Computed values

hybrid DFT (HSE06) predicts that Rb₃SbBrCl₅ (P1, #1) has a calculated VBM–CBM gap of 4.1 eV.

hybrid DFT (HSE06) predicts that Ni₂TaNaSb₂ (I4̄2d, #122) has a calculated VBM–CBM gap of 0.7 eV.

DFT (r2SCAN) gives VO2 (Imma) (no spin) a calculated VBM–CBM gap of 0.0 eV. Experiment gives VO2 (P21/c) a band gap of 0.6 eV.

hybrid DFT (HSE06) gives LaYO3 (P21/m) a calculated VBM–CBM gap of 5.4 eV.

rev-vdW-DF2 gives Ag₂K₅Se₂Cl₃ (P3̄m1, #164) a calculated VBM–CBM gap of 0.4 eV.

hybrid DFT (HSE06) predicts that NaPN2 (Pna21) has a calculated VBM–CBM gap of 6.0 eV.

DFT (r2SCAN) gives YCoC₂H (Amm2, #38) a calculated VBM–CBM gap of 0.0 eV.

DFT (r2SCAN) predicts that Ni₅SrGeSi₂ (Cmcm, #63) has a calculated VBM–CBM gap of 0.0 eV.

hybrid DFT (HSE06) gives AuKTe (Pmma, #51) a calculated VBM–CBM gap of 1.4 eV.

PBE0 predicts that TlFeF6 (R-3) has a calculated VBM–CBM gap of 5.0 eV.

DFT (r2SCAN) predicts that HgCuSrBaO₄ (P4mm, #99) has a calculated VBM–CBM gap of 0.4 eV.

r²SCANh gives ZnBa₂As₂ (Ibam, #72) a calculated VBM–CBM gap of 1.4 eV.

DFT (r2SCAN) predicts that C4AF (P1, #1) has a calculated VBM–CBM gap of 1.6 eV.

hybrid DFT (HSE06) predicts that BiNaO₂ (Fdd2, #43) has a calculated VBM–CBM gap of 2.5 eV.

DFT (r2SCAN) gives PdKCsH₂ (Pnma, #62) a calculated VBM–CBM gap of 1.9 eV.

hybrid DFT (HSE06) gives OsCaSb (Pnma, #62) a calculated VBM–CBM gap of 0.0 eV.